O_i in amorphous InGaZnO4 generated with a cooling rate of 3 K/ps, site of a peroxide dumbbell at defect charge 0, one O lying 1.98 Å from Ga and 2.13 Å from In, its partner 2.01 Å from Zn and 2.23 Å from In; HISS (remark: a learned potential made the glass; not checked against measurements, and a related check on crystals missed; one site in one model); transition level (0/2-) below Ec: 1.32 eV; transition level (0/2-) above Ev: 2.23 eV